Computed values

Compound; Case; Functional; Ground-state partial charge on O from Bader analysis [e]; Bader charge of O with the core hole (hole charge included) [e]
bare monoclinic HfO2(-111); "surface O atom (bonded to 2 Hf, and to Ta of the adsorbate; 0.1 Å above the adsorbate-free surface's top heavy atom) beside intact adsorbed TaCl5, coverage 0.76 per nm²"; r2SCAN on r2SCAN+rVV10 geometries; -1.20; -0.76